{"formula": "Pt₄AgTi₄Cu", "sg": "Pmm2, no. 25", "xc": "BLYP", "remark": "doubtful: it includes the strain energy of another functional's geometry", "mixing enthalpy with respect to Pmmm Pt₄AgCu₅ and Pmmm Pt₄AgTi₅ [meV per atom]": -45.34}
{"formula": "Pt₄AgTi₃Cu₂", "sg": "Pmmm, no. 47", "xc": "MS-PBEl", "remark": "doubtful: it includes the strain energy of another functional's geometry", "mixing enthalpy with respect to Pmmm Pt₄AgCu₅ and Pmmm Pt₄AgTi₅ [meV per atom]": -103.8}